DFT results

[r²SCAN] VW [Cmme]: density of electronic states g(E) within roughly 0.2 eV on either side of the Fermi level = 0.776 states/eV per atom, mean magnitude of the group velocity on the Fermi surface = 4.834 10⁵ m/s, Voigt–Reuss–Hill shear modulus = 102.8 GPa, isotropic Young's modulus in the Voigt–Reuss–Hill (VRH) scheme = 271.5 GPa, isotropic Poisson ratio (VRH) = 0.321, longitudinal wave velocity of the polycrystalline aggregate = 5.418 km/s